Formula; Symmetry; Case; Functional; Work function [eV]
Sc4Mg23(110) slab; F-43m; -; r2SCAN; 3.64
Zr3Ta2Ga3C(11-22) slab; P63/mcm; -; PBEsol; 3.85
TaWPt2(001) slab; P4/mmm; -; r2SCAN; 4.48
LaNiPdP2(100) slab; P4/nmm; no spin; r2SCAN; 3.92
LiAuAl2(110) slab; Fm-3m; -; r2SCAN; 3.36
PdSbO4(010) slab; Cmmm; -; r2SCAN; 6.58
LaNiSn2; Cmcm; (110) surface, no spin; r2SCAN; 3.29
RuNbO4(11-1) slab; P21/c; -; r2SCAN; 5.26
Mg2Ni3Ga(12-32) slab; R-3m; no spin; r2SCAN; 3.99
CrSi2-type TaGe2(10-11) slab; -; -; r2SCAN; 4.56
orthorhombic Mn2B(013) slab; -; -; r2SCAN; 4.58
FePd3Cd(010) slab; Cmmm; -; r2SCAN; 4.51